{"formula": "triclinic Ba5PbBi6O17F", "sg": "P1", "case": "element: O, temperature: 1200, vacancies: 2", "xc": "PET-MAD corrected by r2SCAN, by classical dynamics", "log10 of the O tracer diffusion coefficient (or its upper bound) at 1200 K with 2% O vacancies, from MD with a DFT-corrected potential [cm²/s]": -6.20, "log O-ion conductivity (or upper bound) at 1200 K with 2% O vacancies [log₁₀ of S/cm]": -0.75, "O diffusion activation energy Ea (2% of O sites vacant, MD with a DFT-corrected MLIP) [eV]": 0.54}